According to PBEsol, Ga$_2$Sb in P6$_3$/mmc, No. 194 (uniaxial strain ∥ [0001]: -1.2%) has a lowest zone-center optical phonon frequency (negative if imaginary) of 20.77 1/cm. At the HSE06 level, Mg2CdZnTe4 in Pmm2 shows an atomic volume of 32.9 A^3/atom.